Crystal  Case  Theory  Remark  Shortest distance from the molecule's Cl to the surface's Al [Å]  Shortest distance from the molecule's Mo to an inhibitor's O [Å]  Height of the precursor's Mo above the undisturbed layer's top heavy atom [Å]  Net Bader charge of the adsorbed molecule [e]
a-Al2O3 slab with 7.2 surface OH per nm²  MoCl5 adsorbed on a full inhibitor layer of HCOOH (bound by HCOOH + OH* → CHO2* + H2O; 4.5 per nm²), less one molecule per cell,, 1.11 nm² cell  r2SCAN+rVV10  one patch of a glass that a learned potential made; the slab has a lower form  2.57  2.08  0.8  -0.17